{"compound": "monoclinic ZrO2", "space_group": "P21/c", "system": "As on O's site, on the O site with 4 Zr neighbours at a mean 2.21 Å, net spin 1 μB at charge +4 and 0 μB at charge +3", "method": "HISS", "remark": "it has rearranged away from the named sites; one charge is never the lowest (negative U)", "mass-weighted structural difference ΔQ = (Σ m_i ΔR_i²)^½ between charge states +4 and +3 [amu^½ Å]": 2.04, "ΔR_max between charge states +4 and +3 [Å]": 0.10}
{"compound": "amorphous Sc2O3", "system": "reaction Sc-O + HF → Sc-F + H-O of one molecule with one Sc-O bond, at one 2.45 Å bond picked as typical, with the attacked Sc bonded to 7 O, and the leaving O to 5 Sc at angles of 89°, 89°, 92° and 155° to the bond, before the molecule comes", "method": "r2SCAN+rVV10", "remark": "a learned potential made the glass", "Bader charge on the attacked Sc atom [e]": 2.07, "AIM charge on the departing oxygen atom [e]": -1.40}
{"compound": "amorphous In-Ga-O with In:Ga = 1:1", "system": "In atom (bonded to 6 O; 2.97 Å from the defect) at interstitial H (charge -1; as H on metal; nearest metals Ga at 1.8 Å, In at 1.9 Å, In at 3.0 Å, In at 3.6 Å and In at 3.7 Å)", "method": "r2SCAN", "remark": "not checked against measurements; a learned potential made the glass; usually not the lowest form at this charge; includes a lasting rearrangement of the glass; without the cell's charged background, about 0.2 eV higher per unit of positive charge; with the core hole its sign may differ", "initial-state ΔBE(In 1s) vs. the In mean in the defect-free film [eV]": -0.76, "initial-state In 1s core-level binding energy shift relative to the same atom in the defect-free structure [eV]": -0.16}
{"compound": "NH2/H-terminated AlN(10-10) (one NH2 on each surface Al, one H on each surface N)", "system": "band of the antisymmetric Al-N stretch of N bonded to three Al and Hf (3 modes per cell) at the reacting site after the step N-H* + N-Hf(NH2)3* → (N)2Hf(NH2)2* + NH3 (earlier: HfCl4 binds at N-H and loses Cl as HCl, then NH3 replaces the grafted group's Cl with NH2, releasing HCl (three times)), slab model with a cell area of 0.9 nm²", "method": "PBEsol", "remark": "not checked against measurements; the product may have lower forms", "out-of-plane IR intensity per cell [km/mol]": 130}
{"compound": "amorphous Ga-Zn-O with Ga:Zn = 2:1", "system": "Ga atom (bonded to 4 O; 3.08 Å from the defect) at an O vacancy (charge 0; the missing O was bonded to 2 Ga and 1 Zn; nearest metals Zn at 1.5 Å, Ga at 1.6 Å, Ga at 1.8 Å, Ga at 3.1 Å and Ga at 3.3 Å)", "method": "r2SCAN", "remark": "not checked against measurements; a learned potential made the glass; with the core hole its sign may differ", "initial-state ΔBE(Ga 1s) vs. the Ga mean in the defect-free film [eV]": 0.09, "initial-state Ga 1s core-level binding energy shift relative to the same atom in the defect-free structure [eV]": -0.06}
{"compound": "InAl3P4 (indium aluminum phosphide)", "space_group": "P-43m", "system": "substitutional Fe on the In site (FeIn), alloy with an ordered atomic arrangement", "method": "r2SCAN", "number of singly occupied orbitals in the 0 charge state": 5, "number of singly occupied orbitals in the -1 charge state": 4, "μ_Fe in the PAW sphere at defect charge state q = 0 [μ_B]": 3.63, "μ_Fe in the PAW sphere at defect charge state q = -1 [μ_B]": 3.26}
{"compound": "germanium-doped Hf0.75Zr0.25O2, monoclinic P21/c polymorph, 6.25% cation-site doping", "system": "fully relaxed, single Hf23Zr7Ge2O64 SQS", "method": "r2SCAN+rVV10", "remark": "not checked against measurements", "shortest axis of the pseudocubic unit cell [Å]": 5.095, "intermediate edge length of the pseudocubic cell [Å]": 5.126, "long-axis lattice parameter of the pseudocubic cell [Å]": 5.317}
{"compound": "(Ca, Hf)-codoped Al0.67Sc0.33N in the rocksalt structure (8.33% and 8.33% of cation sites, respectively)", "system": "fully relaxed, single Al24Sc16Hf4Ca4N48 SQS", "method": "r2SCAN", "remark": "the same calculation in r2SCAN+rVV10 missed its lab check", "relative energy with respect to the wurtzite phase [meV per formula unit]": 90.3}
{"compound": "amorphous Ga-Zn-O with Ga:Zn = 1:1", "system": "O atom (bonded to 1 Ga and 2 Zn; 3.70 Å from the defect) at an O vacancy holding one H (charge +1; as H on metal; the missing O was bonded to 1 Ga and 3 Zn; nearest metals Zn at 2.0 Å, Zn at 2.0 Å, Ga at 2.1 Å, Zn at 2.1 Å and Ga at 3.2 Å)", "method": "r2SCAN", "remark": "such values missed their lab check; a learned potential made the glass", "¹⁷O NMR quadrupolar coupling parameter C_Q [MHz]": 3.04, "EFG asymmetry parameter η": 0.49}
{"compound": "reaction AlH(CH3)2* → Al(CH3)2* + H* on Al-terminated θ-CuAl2(001) precovered with 1.1 iPr-amd per nm²", "system": "1.83 nm² cell, iPr-amd: N,N'-diisopropylacetamidinate", "method": "harmonic transition-state theory on r2SCAN+rVV10//rev-vdW-DF2", "remark": "the same calculation in rev-vdW-DF2 missed its lab check on clean surfaces' barriers", "decadic logarithm of the forward rate coefficient in s⁻¹ at 200 °C": 6.5, "decadic logarithm of the forward rate coefficient in s⁻¹ at 300 °C": 7.7, "decadic logarithm of the forward rate coefficient in s⁻¹ at 400 °C": 8.5, "log10 of the reverse rate coefficient in s⁻¹ per surface site at 300 °C, for unit coverages of the reacting species": 11.3, "log10(reaction probability per collision from the gas) at 300 °C, site blocking by the layer ignored": 0.0}
{"compound": "bare gold (111) substrate", "system": "band of the antisymmetric C-H stretch of CH3 bonded to N (4 modes per cell) at the reacting site after the step SiMe3(NMe2) → SiMe3* + NMe2*, slab model with a cell area of 1.2 nm²", "method": "r2SCAN+rVV10", "remark": "such values missed their lab check in r2SCAN+rVV10; the real surface's full reconstruction is left out; the product may have lower forms", "intensity-weighted average harmonic wavenumber [cm-1]": 3004, "anharmonicity-corrected wavenumber (Morse model) [cm-1]": 2857, "harmonic wavenumber ν̃ of the deuterated analogue (D instead of H) [cm-1]": 2226}
{"compound": "amorphous GaF3", "system": "reaction Ga* + 3 F* + 3 H(Me2amd)(g) → Ga vacancy + Ga(Me2amd)3(g) + 3 HF(g) (Me2amd = N,N'-dimethylacetamidinate) at a top Ga atom (originally bonded to 5 F), 1.39 nm² cell", "method": "r2SCAN+rVV10", "remark": "this method missed its lab check on which materials etch; one site of one small amorphous model", "overall reaction energy per atom removed [eV]": 3.17}
{"compound": "zinc blende SiGe", "system": "substitutional Hg on the Si site (HgSi), an ordered alloy, charge +1, spin 3/2, about Td symmetry, nucleus: Hg with 4 Ge at 2.59 to 2.60 Å, part of the defect and with the most spin", "method": "PBEsol on HSE06 geometries", "remark": "the ground state is unsure; probably depends on the cell's size; sensitive to the k-mesh; the isotropic part lacks core polarization", "isotropic ¹⁹⁹Hg hyperfine coupling a [MHz]": -126, "anisotropic ¹⁹⁹Hg hyperfine constant b (A∥ = a + 2b) [MHz]": 0.00}
{"compound": "amorphous multicomponent oxide with In, Ga and Zn cations in a mole ratio of 5:1:6", "system": "O atom (bonded to 2 In, 1 Ga and 1 Zn; to 1 In, 1 Ga and 1 Zn without the defect; 3.62 Å from the defect) at interstitial H (charge -1; as a hydroxyl; nearest metals In at 2.6 Å, In at 2.6 Å, In at 2.6 Å, Ga at 2.7 Å and Zn at 2.9 Å)", "method": "r2SCAN", "remark": "not checked against measurements; a learned potential made the glass; it may ionize in a larger cell; metals trap two of the electrons, and in HSE06 such forms are almost never as stable as charge +1; includes a lasting rearrangement of the glass; without the cell's charged background, about 0.2 eV higher per unit of positive charge; with the core hole its sign may differ", "initial-state ΔBE(O 1s) vs. the O mean in the defect-free film [eV]": 0.44, "initial-state O 1s core-level binding energy shift relative to the same atom in the defect-free structure [eV]": 0.24}
{"compound": "the reaction Ni(CH2CHCH2)(Cp)* → Ni(Cp)* + CH2CHCH2* on Ni/Si-terminated NiSi(111) precovered with 2.6 Si per nm²", "system": "1.16 nm² cell", "method": "r2SCAN+rVV10//rev-vdW-DF2", "remark": "the same calculation in rev-vdW-DF2 missed its lab check on clean surfaces' barriers", "forward barrier E_a,fwd, referenced to the adsorbed reactant [eV]": 0.33}
{"compound": "dissociation of adsorbed cyclo[CH2CH2CH2CH2CH2CH2] into adsorbed cyclo[CH2CH2CH2CH2CH2CH] and adsorbed H on the Si-terminated (021) surface of C49-TiSi2 (cell axes ordered a < c < b)", "method": "rev-vdW-DF2", "r(C···H) of the scissile bond in the transition structure [Å]": 1.75, "imaginary frequency of the transition state (magnitude, rigid slab) [cm-1]": 1026, "net Bader charge on the adsorbate in the activated complex [e]": -0.42, "zero-point vibrational energy correction to the forward reaction barrier [eV]": -0.18}
{"compound": "cuprite (Cu2O)", "system": "vacancy-Mg pair (VCu–MgCu), charge state 0", "method": "r2SCAN", "remark": "such values missed their lab check", "initial-state O 1s core-level binding-energy shift relative to the perfect crystal, averaged over 4 atoms 2.0 Å from the defect center [eV]": -0.46}
{"compound": "H-terminated Ge(110) (one H per top Ge atom) with 6.6 H per nm² replaced by Cl", "system": "in-plane supercell area: 1.36 nm2", "method": "HSE06//r2SCAN+rVV10", "remark": "r2SCAN+rVV10 missed its lab check on level shifts", "VBM of the upper half of the slab vs. vacuum [eV]": -6.22, "conduction band minimum of the slab's upper half relative to vacuum [eV]": -4.79}
{"compound": "adsorbate-free Cu(100) surface", "system": "ordered monolayer of the thiol C7H8S (R-SH → RS* + ½ H2, R = benzyl), 5.26 molecules per square nanometre, with 2 in the computational cell", "method": "r2SCAN+rVV10 on rev-vdW-DF2 geometries", "remark": "not checked against measurements; without the metal adatoms that real thiolates bind", "per-molecule reaction energy ΔE_r (from the uncoated surface and gaseous reactant, ΔE_r < 0 favorable) [eV]": -1.97}
{"compound": "Hf(NH2)(HF)F2 adsorbed on Hf/N-terminated HfN(100)", "method": "rev-vdW-DF2", "remark": "some starts fell apart, so it may be short-lived", "net charge of the adsorbed species by Bader analysis [e]": -0.51, "ΔΦ upon adsorption (1 adsorbate per 1.03 nm²) [eV]": 0.02, "highest harmonic wavenumber of the adsorbate [cm-1]": 3409}
{"compound": "MoC (molybdenum carbide)", "space_group": "P-6m2", "system": "vacancy-assisted Os migration, occupying the C lattice site, associated with a missing C atom", "method": "optB86b-vdW on r2SCAN geometries", "remark": "the same calculation in r2SCAN missed its lab check", "diffusion activation energy at constant vacancy concentration [eV]": 1.77}
{"compound": "the reaction Sc(Cp)* → Sc(cyclo[CCHCHCHCH])* + H* on Al/Sc-terminated Al3Sc(111) precovered with 6.9 Sc per nm²", "system": "1.16 nm² cell", "method": "optB88-vdW//rev-vdW-DF2", "remark": "this method puts whole depositions too far uphill; the program warned about an electronic state", "ΔE_rxn (species adsorbed separately) [eV]": -0.90}
{"compound": "ZnEt2 adsorbed on bare monoclinic WO3(001)", "system": "associative (non-dissociative) adsorption at 0.92 nm⁻²", "method": "r2SCAN+rVV10", "remark": "the gap nearly closes, so it's sensitive to the cell and method; at best metastable, as a reacted form is lower in r2SCAN+rVV10", "shortest H-W bond length between adsorbate and surface [Å]": 2.30, "largest change in Zn–C bond distance upon adsorption [Å]": 0.024, "largest change in C–H bond distance upon adsorption [Å]": 0.013}
{"compound": "gas-phase dissociative ionization e⁻ + Ta(NtBu)(OH) → Ta(OH) + NtBu⁺ (rearranged) + 2 e⁻", "method": "CCSD(T)//ωB97X-D3(BJ)", "remark": "not checked against measurements; spin-contaminated", "E_th (thermochemical, 0 K) [eV]": 12.39}